Crystal	Space group	Method	Remark	Enthalpy of mixing ΔH_mix from the C2/m end members FePd4Pt4 and FePd4Co4 [meV atom⁻¹]
Co3FePd4Pt	Cm, #8	HISS	doubtful: it includes the strain energy of another functional's geometry	-108.0